DFT (r2SCAN) run on a-InGaZnO₄ at a low density of 5.24 g/cm³, O atom (bonded to 1 In, 2 Ga and 1 Zn; to 2 Ga and 1 Zn without the defect; 2.99 Å from the defect) at an O vacancy (charge 0; the missing O was bonded to 2 In and 1 Zn; nearest metals In at 1.6 Å, In at 1.7 Å, Zn at 2.2 Å, Ga at 3.2 Å and Zn at 3.3 Å) (remark: not checked against measurements; a learned potential made the glass; with the core hole its sign may differ) finished: O 1s BE shift (initial state only) vs. mean O BE of the defect-free film = 0.60 eV, initial-state O 1s core-level binding energy shift relative to the same atom in the defect-free structure = 0.32 eV